Calculated properties

We ran RPBE//rev-vdW-DF2 on NH3* → NH2* + H* on Ir(111) precovered with 9.7 O/nm² (lateral cell area: 1.03 nm²) (remark: the layer rearranges into a higher form than its reference, and a lower one may exist; the barrier may be too high, as the path starts above the reactants' lowest state; the search may have missed a lower arrangement of the layer) and found that its energy barrier for the surface reaction from the adsorbed initial state is 1.97 eV and its reverse activation barrier from the separately adsorbed products is 0.30 eV.